F₃InTl in C2/m, No. 12, (110) surface, thickness t = 4.2 Å by DFT (r2SCAN) => surface energy γ 0.24 J/m2
ScRuIn in P-62m, (10-10) surface, 4.4 Å film by hybrid DFT (HSE06) (remark: doubtful: it includes the strain energy of another functional's geometry) => surface energy γ 1.33 J/m2
NbW in Cmmm, No. 65, (010) surface, thickness t = 6.8 Å by DFT (r2SCAN) => surface energy γ 2.93 J/m2
CsRbLa2O4 in P-6m2, (11-20) surface, 3.7 Å film by SevenNet-l3i5 (machine-learned potential) => surface energy γ 0.34 J/m2
GaHgSbTe in R3m, No. 160, (112̄0) surface, thickness t = 8.9 Å by hybrid DFT (HSE06) (remark: doubtful: it includes the strain energy of another functional's geometry) => surface energy γ 0.27 J/m2
Ta3Ru2Al in P4/mmm, (110) surface, 4.2 Å film by vdW-DF-C09 (remark: doubtful: it includes the strain energy of another functional's geometry) => surface energy γ 2.75 J/m2
Ir₅Pd in P3̄m1, No. 164, (101̄0) surface, thickness t = 9.4 Å by BLYP (remark: doubtful: it includes the strain energy of another functional's geometry) => surface energy γ 2.04 J/m2
BeCdSe₂ in I4̄2d, No. 122, (110) surface, thickness t = 8.0 Å by SCAN (remark: doubtful: it includes the strain energy of another functional's geometry) => surface energy γ 0.43 J/m2
CoAu3Al6 in P3m1, (11-20) surface, 8.5 Å film by hybrid DFT (HSE06) (remark: doubtful: it includes the strain energy of another functional's geometry) => surface energy γ 1.17 J/m2
Os₂PuSi₂ in I4/mmm, No. 139, (100) surface, thickness t = 6.1 Å by DFT (LDA) (remark: doubtful: it includes the strain energy of another functional's geometry) => surface energy γ 2.65 J/m2
Al₃Ca₃Ge₂Pd in P6̄2m, No. 189, (101̄0) surface, thickness t = 12.0 Å by r²SCAN+SOC (remark: doubtful: it includes the strain energy of another functional's geometry) => surface energy γ 1.09 J/m2
Cs2AgGaCl6 in Fm-3m, (110) surface, 10.8 Å film by PET-MAD-S 1.6 (machine-learned potential) => surface energy γ 0.22 J/m2
bcc Cr, (311) surface, thickness t = 6.4 Å by PET-OMat-S (machine-learned potential) => surface energy γ 3.54 J/m2; vs lab value: Cr (bcc, Im-3m): mean surface energy 2.2 J/m²
Mg2C3 in Pnnm, (001) surface, 5.6 Å film by HISS (remark: doubtful: it includes the strain energy of another functional's geometry) => surface energy γ 1.14 J/m2
orthorhombic GdO₃Ti, (100) surface, thickness t = 8.4 Å by MACE-MPA-0 (machine-learned potential) => surface energy γ 1.07 J/m2
Ga3NP2 in I-4m2, (100) surface, 3.6 Å film by DFT (PBEsol) => surface energy γ 0.64 J/m2
CoIr₅ in P6̄2m, No. 189, (101̄0) surface, thickness t = 8.1 Å by MACE-MPA-0 (machine-learned potential) (remark: not the ground state) => surface energy γ 2.80 J/m2
N₄YZr₄ in I4/m, No. 87, (001) surface, thickness t = 9.1 Å by WC (remark: doubtful: it includes the strain energy of another functional's geometry) => surface energy γ 1.74 J/m2
PtRhScSn in I4̄m2, No. 119, (100) surface, thickness t = 4.2 Å by DFT (r2SCAN) => surface energy γ 1.35 J/m2
MgHf2In3 in P4/mmm, (110) surface, 4.4 Å film by DFT (r2SCAN) => surface energy γ 1.16 J/m2
Br₂Cl₄PtTl₂ in I4/mmm, No. 139, (101) surface, thickness t = 22.8 Å by DFT (r2SCAN) => surface energy γ 0.08 J/m2
As₂SbSn₄ in I4̄2m, No. 121, (101) surface, thickness t = 5.2 Å by DFT (PBEsol) => surface energy γ 0.50 J/m2
AlAs₃In₂ in P6₃mc, No. 186, (101̄0) surface, thickness t = 10.9 Å by PET-OMat-S (machine-learned potential) => surface energy γ 0.42 J/m2
Hf₆In₅Sb in Cmmm, No. 65, (010) surface, thickness t = 19.8 Å by mBEEF (remark: doubtful: it includes the strain energy of another functional's geometry) => surface energy γ 1.31 J/m2
BaGeRhSr in R3m, No. 160, (112̄0) surface, thickness t = 6.5 Å by DFT (r2SCAN) => surface energy γ 0.61 J/m2
Al₂Ru in I4/mmm, No. 139, (001) surface, thickness t = 12.6 Å by AM05 (remark: doubtful: it includes the strain energy of another functional's geometry) => surface energy γ 1.96 J/m2
F₆MoV in R3̄, No. 148, (101̄0) surface, thickness t = 7.4 Å by r²SCAN+rVV10 (remark: doubtful: it includes the strain energy of another functional's geometry) => surface energy γ 1.05 J/m2
TaZn₈ in I4/mmm, No. 139, (100) surface, thickness t = 8.2 Å by DFT (r2SCAN) => surface energy γ 0.97 J/m2
Heusler GaHfNi₂, (110) surface, thickness t = 8.5 Å by DFT (r2SCAN) => surface energy γ 1.82 J/m2
Bi₂LaY in R3̄m, No. 166, (112̄0) surface, thickness t = 9.1 Å by TM (remark: doubtful: it includes the strain energy of another functional's geometry) => surface energy γ 1.03 J/m2
CdInSSb in R3m, No. 160, (112̄0) surface, thickness t = 6.6 Å by hybrid DFT (HSE06) (remark: doubtful: it includes the strain energy of another functional's geometry) => surface energy γ 0.34 J/m2
CuPt₃ in P4/mmm, No. 123, (110) surface, thickness t = 7.7 Å by PET-OMAD-S (machine-learned potential) => surface energy γ 2.09 J/m2